Computed values

We ran DFT (r2SCAN) on Nb5Pt3 in Cmmm and found that its shear modulus μ is 67.4 GPa, its modulus of elasticity is 184 GPa, its transverse contraction ratio is 0.36, its mass per unit volume is 13 g/cm³, its B is 222 GPa and its universal anisotropy index (5G_V/GR + KV/KR − 6) is 3.0.

When (H3O)Ag(HSO4)2 in P21/c is calculated with r²SCAN+rVV10, the ΔHf is -1.18 eV/atom.

We ran DFT (r2SCAN) on Ti6FeS2 in P-62m and found that its ΔHf is -0.78 eV/atom.

When Sc4Se3Zn in Cmmm is calculated with DFT (r2SCAN), the mean atoms-in-molecules (AIM) charge on Zn is -1.79 e, the mean atoms-in-molecules (AIM) charge on Sc is 1.57 e and the mean atoms-in-molecules (AIM) charge on Se is -1.49 e.

When ClIN2Sr4 in R-3m is calculated with r²SCAN+rVV10, the valence-band separation Ev1 − Ev2 is 0.00 eV.

When LaAgNb2O7 in I-4m2 is calculated with DFT (r2SCAN), the r²SCAN bandgap excluding SOC is 1.51 eV.

When Cr4MoNb in F-43m is calculated with DFT (r2SCAN), the occupation n_4d per Nb atom is 4.2, the DOS-weighted average of E − EF over occupied Nb 4d states is -2.48 eV, the occupation n_4d per Mo atom is 5.2, the DOS-weighted average of E − EF over occupied Mo 4d states is -2.54 eV, the occupation n_3d per Cr atom is 5.1 and the DOS-weighted average of E − EF over occupied Cr 3d states is -2.19 eV.

We ran r²SCAN with spin–orbit coupling on KO5VZr in C2/c and found that its r²SCAN bandgap including SOC is 2.81 eV.